C6H10N4O6 [C2/c] | r²SCAN+rVV10 shifted to the HSE06 gap | refractive index at 589 nm (at 21° from a) 1.46 | refractive index at 589 nm (along b) 1.81 | refractive index at 589 nm (at 45° from c) 1.82
Al3LuCaO7 [P21] | r²SCAN shifted to the HSE06 gap | onset of direct absorption at 1 per μm 6.05 eV | calculated onset above band gap 0.25 eV | onset of direct absorption at 10 per μm 6.98 eV | direct absorption at 589 nm 0.00 per μm | efficiency of an ideal solar cell 0.5 μm thick by direct absorption 0.0 %